Simulation summary

In2GaTe3 (P-3m1, #164) | HSE06 | theoretical energy band gap: 0.00 eV
AuAsS (Pnma, #62), on the lattice of CuAsS | TM | mean density of states in a window of roughly ±0.4 eV centred on EF: 0.197 states/eV per atom
Li2SiSe3 (Cc, #9), on the lattice of Li2SiS3 | PBEsol | theoretical energy band gap: 2.09 eV
NaBHfO4 (I-4, #82) | LDA+U | me*: 0.59 m_e
Be2SSe (I-42d, #122), +0.8% uniaxial strain along [100] | PBEsol | lowest optical-branch frequency at the BZ center (negative for an imaginary mode): 156.4 cm⁻¹ | orientation-averaged phonon thermal conductivity at 300 K: 55.80 W/m-K | lattice thermal conductivity perpendicular to the c axis at 300 K: 54.53 W/m-K | c-axis lattice thermal conductivity at 300 K: 58.34 W/m-K | direction-averaged lattice contribution to the thermal conductivity at 300 K with every element isotopically pure: 71.42 W/m-K
AgZn2InO4 (I-42m) | BEEF-vdW | V/N: 14.7 Å³/atom
KLiO (I4/mmm, #139) | r2SCAN | me*: 0.52 m_e
ZnSc2In (Pmmm, #47) | MACE-MPA-0 (machine-learned potential) | E_f: -0.42 eV per atom